Al on Hf's site in a stack of amorphous HfO2 between TiN(001) electrodes with 5.2 more O per nm², 5.6 Å from the electrode's outer plane at interface 1, in the amorphous HfO2, at a site bonded to 7 O, 8.6×10¹³ per cm²
functional: hybrid DFT (HSE06)
remark: one site in one model; includes a wider rearrangement of the stack; a hybrid's energy for a metal is a doubtful reference; not checked against measurements
ΔHf at the electrode Fermi level vs. fcc Al and hcp Hf: 2.56 eV

O on N's site in a stack of monoclinic ZrO2(010) between TiN(001) electrodes, in the electrode's outer plane at interface 1, at a site bonded to 5 Ti, 9.2×10¹³ per cm²
functional: hybrid DFT (HSE06)
remark: one site in one model; not checked against measurements
defect formation energy, EF set by the metal electrode, μ from the total energies of the O2 and N2 molecules: -2.15 eV

Cl on O's site in a stack of amorphous Al2O3 between Mo(110) electrodes, site coordinated to 1 Al and 3 Mo, 1.8 Å from the electrode's surface plane at interface 1, 8.9×10¹³ cm⁻²
functional: DFT (PBEsol)
remark: one site in one model; includes another atom's leaving its site; includes a wider rearrangement of the stack; not checked against measurements
defect formation energy, EF set by the metal electrode, μ from the total energies of the Cl2 and O2 molecules: 2.87 eV

interstitial O in a stack of amorphous HfO2 between Pt(111) electrodes, 2.9 Å inside the electrode from interface 1, 9.9×10¹³ per cm²
functional: hybrid DFT (HSE06)
remark: one site in one model; run without spin; not checked against measurements
E_form (EF = electrode Fermi level, μ referenced to molecular O2): 0.95 eV

O on C's site in a stack of monoclinic HfO2(001) between Ti3AlC(001) electrodes, 2.1 Å inside the electrode from interface 1, at a site bonded to 6 Ti, 7.5×10¹³ per cm²
functional: LAK
remark: one site in one model; not checked against measurements
formation energy at the electrode's Fermi level (against O2 molecules and graphite): -3.46 eV

V_O in an m-HfO2(010) stack with Mo(110) electrodes on both sides and 5.6 excess O/nm², in m-HfO2, 4.5 Å from the outermost atomic plane of the electrode at interface 1, coordinated by 3 Hf, 9.4×10¹³ cm⁻²
functional: DFT (r2SCAN)
remark: one site in one model; not checked against measurements
E_form (EF = electrode Fermi level, μ referenced to molecular O2): 6.59 eV
scavenging energy for moving this site's O to an interstitial site inside the electrode (negative = favourable): 5.74 eV
energy to move O from this site to the nearer interface (negative if favorable): 2.69 eV

V_O in TiN(001)/a-Al2O3/TiN(001) with 5.2 additional O/nm², 3-fold Al-coordinated site in a-Al2O3, 5.9 Å from the electrode's outermost plane at interface 2, 8.6×10¹³ cm⁻²
functional: DFT (r2SCAN)
remark: one site in one model; includes a wider rearrangement of the stack; a lone defect's would differ; not checked against measurements
E_form (EF = electrode Fermi level, μ referenced to molecular O2): 5.36 eV
scavenging energy for moving this site's O to an interstitial site inside the electrode (negative = favourable): 6.86 eV
scavenging energy for moving this site's O into an existing N vacancy in the electrode (negative = favourable): 0.50 eV

an O vacancy in a stack of amorphous HfO2 between Ru(0001) electrodes, 3.3 Å from the electrode's outer plane at interface 2, in the amorphous HfO2, at a site bonded to 3 Hf, 10.5×10¹³ per cm²
functional: LAK
remark: one site in one model; far spins add noise; not checked against measurements
E_form (EF = electrode Fermi level, μ referenced to molecular O2): 4.51 eV
scavenging energy for moving this site's O to an interstitial site inside the electrode (negative = favourable): 5.61 eV
energy to move O from this site to the nearer interface (negative if favorable): 1.35 eV

N on O's site in a stack of orthorhombic Hf0.5Zr0.5O2 between W(001) electrodes with 6.0 more O per nm², 9.1 Å from the electrode's outer plane at interface 2, in the orthorhombic Hf0.5Zr0.5O2, at a site bonded to 2 Hf + 1 Zr, 7.5×10¹³ per cm²
functional: LAK
remark: one site in one model; not checked against measurements
defect formation energy, EF set by the metal electrode, μ from the total energies of the N2 and O2 molecules: 3.86 eV

interstitial H in a stack of amorphous SiO2 between Ru(0001) electrodes with 1.1 more O per nm², 3.2 Å inside the electrode from interface 2, 10.5×10¹³ per cm²
functional: DFT (r2SCAN)
remark: one site in one model; not checked against measurements
E_form (EF = electrode Fermi level, μ referenced to molecular H2): 0.32 eV

an O vacancy in a stack of monoclinic HfO2(010) between W(110) electrodes, 1.3 Å from the electrode's outer plane at interface 2, at a site bonded to 1 Hf + 3 W, 9.4×10¹³ per cm²
functional: DFT (r2SCAN)
remark: one site in one model; includes a wider rearrangement of the stack; not checked against measurements
E_form (EF = electrode Fermi level, μ referenced to molecular O2): 4.60 eV
scavenging energy for moving this site's O to an interstitial site inside the electrode (negative = favourable): 4.89 eV
energy to move O from this site to the nearer interface (negative if favorable): 0.18 eV

O vacancy in a TaN(001)/amorphous HfO2/TaN(001) stack, 4-fold Hf-coordinated site in a-HfO2, 7.7 Å from the electrode's outermost plane at interface 1, 8.0×10¹³ cm⁻²
functional: LAK
remark: one site in one model; only metastable here; not checked against measurements
E_form (EF = electrode Fermi level, μ referenced to molecular O2): 6.60 eV
scavenging energy for moving this site's O to an interstitial site inside the electrode (negative = favourable): 5.49 eV
scavenging energy for moving this site's O into an existing N vacancy in the electrode (negative = favourable): 5.20 eV
energy to move O from this site to the nearer interface (negative if favorable): 1.33 eV

N vacancy in a stack of orthorhombic Hf0.5Zr0.5O2 between TiN(111) electrodes, 1.2 angstrom beneath interface no. 1 within the electrode, bonding partners 6 Ti, 6.3×10¹³ per square centimetre
functional: DFT (r2SCAN)
remark: one site in one model; not checked against measurements
E_form (EF = electrode Fermi level, μ referenced to molecular N2): 3.36 eV

an N vacancy in a stack of amorphous Ta2O5 between TiN(001) electrodes, 4.2 Å inside the electrode from interface 1, at a site bonded to 6 Ti, 8.6×10¹³ per cm²
functional: LAK
remark: one site in one model; not checked against measurements
E_form (EF = electrode Fermi level, μ referenced to molecular N2): 2.83 eV

W vacancy in a stack of amorphous SiO2 between W(110) electrodes with 1.8 more O per nm², electrode surface layer at interface 1, local coordination 2×O + 8×W, areal concentration 8.8×10¹³ cm⁻²
functional: LAK
remark: one site in one model; not checked against measurements
formation energy at the electrode's Fermi level (against bcc W): 1.08 eV

Al on Ti's site in a stack of amorphous HfO2 and amorphous SiO2 between TiN(001) electrodes with 1.7 more O per nm², in the electrode's outer plane at interface 1 (with the amorphous HfO2), at a site bonded to 5 N + 1 O, 8.6×10¹³ per cm²
functional: hybrid DFT (HSE06)
remark: one site in one model; a hybrid's energy for a metal is a doubtful reference; not checked against measurements
ΔHf at the electrode Fermi level vs. fcc Al and hcp Ti: 1.39 eV

C on O's site in a stack of amorphous Al2O3 between Ru(0001) electrodes, 1.3 Å from the electrode's outer plane at interface 1, at a site bonded to 2 Al + 1 Ru, 10.5×10¹³ per cm²
functional: hybrid DFT (HSE06)
remark: one site in one model; the defect moves or rebonds away from this site; run without spin; not checked against measurements
ΔE_form (Fermi level of the electrode, bulk graphite and O2 molecule references): 3.49 eV